Calculated properties

Calculations on interstitial H (charge 0; as H on metal; nearest metals Ga at 1.8 Å, Zn at 2.6 Å, Zn at 2.7 Å, Ga at 2.7 Å and In at 3.1 Å) in amorphous In-Ga-Zn-O (In:Ga:Zn = 5:1:6) with DFT-HSE06 (remark: not checked against measurements; a learned potential made the glass) yield an energy relative to the mean of the two neighbouring charge states (positive if this form is never stable, counting only the hydride at -1) of 2.11 eV.
With HSE06 on r2SCAN geometries, we obtain for a Ga atom (bonded to 4 O at 1.82 to 1.90 Å) in a-GaZnO (Ga:Zn = 2:1) (quenched sample no. 3, free of defects) (remark: such values missed their lab check; a learned potential made the glass) a quadrupole coupling C_Q of ⁷¹Ga of -17.1 MHz.